compound	symmetry	method	reflectance (λ = 450 nm) [%]	reflectance (λ = 550 nm) [%]	reflectance (λ = 633 nm) [%]	reflectance (λ = 650 nm) [%]
LaPd4Ga6	P-6m2	r2SCAN	51	63	68	69
Mn3B2	P4/mbm	r2SCAN	51	59	63	63
filled skutterudite BaRu4P12	-	r2SCAN	43	39	34	33
LiMgPtAl	F-43m	r2SCAN	39	81	87	88